First-principles data

Formula & Symmetry & Theory & Remark & Magnetic moment [μB/atom] \\
\hline
InNiTlI6 & P-1 & r2SCAN+U+rVV10 & the magnetic order is undecided & 0.22 \\
MgZnMo2N4 & Pm & r2SCAN & - & 0.00 \\
Ag2SeO4 & Fd-3m & r2SCAN & - & 0.00 \\
ZnMgLi2P2 & P-4m2 & LAK & - & 0.00 \\